| Formula | Space group | System | Theory | Remark | Result |
|---|---|---|---|---|---|
| As1 I1 Zn2 | P3m1 | - | DFT-PBEsol | - | energy of formation -0.2 eV per atom |
| Bi1 O2 Sc1 Te1 | I4mm | - | MACE-MPA-0+D3(BJ) (machine-learned potential) | - | shear modulus (Hill average) 37.01 GPa; Young's modulus (Hill average) 97.90 GPa; elastic constant C11 154.9 GPa; elastic constant C12 79.20 GPa; elastic constant C13 57.65 GPa; elastic constant C33 135.8 GPa |
| F1 Mg2 Sc1 Se3 | P-6m2 | +1.5% biaxial strain in the (0001) plane | CHGNet 0.3.0 (machine-learned potential) | - | energy relative to the unstrained cell 2.478 meV/atom; mean in-plane stress, positive in tension 1.295 GPa |
| S1 Se1 Zr1 | - | two-dimensional structure | DFT-PBE | without LO-TO splitting | top optical phonon 311 cm⁻¹ |